{"formula": "intermediate in the aqueous cleavage of the Si-H bond of Si(SiH3)3-H (a cluster model of silicon) by OH⁻", "case": "6 further explicit waters, etchant at 1 mol/L, associative path; at this point: adduct", "xc": "B3LYP-D4/C-PCM", "Si–H(leaving group) distance [Å]": 1.491, "Si–O bond distance (new bond) [Å]": 1.771, "angle between the newly bound group and the leaving group at the reaction center [°]": 98}
{"formula": "the reactant complex of the gas-phase protolysis Hf(CH3O)(OH)3 + H2O → Hf(OH)4 + CH3OH", "case": "singlet", "xc": "ωB97X-D3(BJ)", "Hf-O bond length (bond that breaks during the reaction) [Å]": 1.98, "Mayer bond order of the Hf–O bond broken in the reaction": 0.90, "H-O bond length (bond that breaks during the reaction) [Å]": 0.97, "Mayer bond order of the H–O bond broken in the reaction": 0.95, "d(Hf–O) for the bond formed by the reaction [Å]": 2.41, "Mayer bond order (MBO) of the Hf–O bond created during the reaction": 0.31}